gaseous GaCl3(NH3) was studied in PBE0-D3(BJ), where its electric dipole moment equals 6.05 D, its energy of the highest-lying occupied molecular orbital equals -8.64 eV, its theoretical energy difference between the LUMO and the HOMO equals 7.38 eV, its zero-point energy (ZPE) equals 112.8 kJ mol⁻¹, its S°_298 equals 382 J/(mol K) and its harmonic frequency of the mode with the highest IR intensity equals 1237 cm-1.
Within scalar-relativistic r2SCAN, a pair of neutral Mn and Co atoms in vacuum (lowest state identified, negative values mean the cobalt end is negative) is found to have a dipole moment function μ(R) at R = 2 Å of -0.69 D.
Within ωB97M-V without VV10//ωB97X-D3(BJ), gaseous PH2(OEt) (name: ethoxyphosphine) is found to have a μ of 1.83 D.
gaseous Ru(O2CH) (name: (formato)ruthenium) was studied in ωB97M-V without VV10//ωB97X-D3(BJ), where its μ equals 3.07 D.
an isolated pair of neutral Be and Te atoms (lowest electronic state found, positive if the Te end is positive) was studied in scalar-relativistic r2SCAN, where its dipole moment function μ(R) at R = 0.125 Å equals 3.02 D, its dipole moment function μ(R) at R = 0.15 Å equals -0.92 D, its dipole moment function μ(R) at R = 0.2 Å equals -0.47 D, its dipole moment function μ(R) at R = 0.25 Å equals -0.38 D, its dipole moment function μ(R) at R = 0.3 Å equals -0.53 D and its dipole moment function μ(R) at R = 0.35 Å equals -1.00 D.
gaseous Nb(C7H7)(C5H4Me) (C7H7 has SMILES C1=CC=C[CH-]C=C1) (from the crystal with space group P21/c, 4 formula units per primitive cell, hypothetical packing copied from the Ta analogue) was studied in rev-vdW-DF2, where its dipole moment μ equals 1.82 D and its average Nb-C bond distance equals 2.351 angstrom.
gaseous GeHMeCl2 (name: dichloro(methyl)germane) was studied in ωB97M-V without VV10//ωB97X-D3(BJ), where its μ equals 2.74 D.
Within PBE0-D3(BJ), gaseous [InCl2(OMe)]2 is found to have an electric dipole moment of 0.02 D, an energy of the highest-lying occupied molecular orbital of -9.15 eV, a theoretical energy difference between the LUMO and the HOMO of 6.64 eV, a zero-point energy (ZPE) of 234.1 kJ mol⁻¹, a S°_298 of 570 J/(mol K) and a harmonic frequency of the mode with the highest IR intensity of 1067 cm-1.